Q: What does r2SCAN ΔSCF on r2SCAN+rVV10 geometries give for a surface Cu atom (bonded to 9 Cu, and to I of the adsorbate; level with the adsorbate-free surface's top heavy atom; one of 6 alike) beside reacted I2 (split into 2 × I (on Cu)) on bare (111)-oriented copper surface (surface coverage 1.14 nm⁻²) (remark: its lab check passed, but had no case like this; other products may be lower)?
A: The core-level Cu 2p3/2 binding energy (from the Fermi level, calibrated to one measured line) is 932.70 eV, the core-level Cu 2p3/2 binding-energy shift (relative to the substrate's own line) is -0.10 eV, the initial-state part of the Cu 2p3/2 shift (relative to the substrate's own line) is -0.23 eV and the final-state (screening) part of the Cu 2p3/2 shift (relative to the substrate's own line) is 0.13 eV.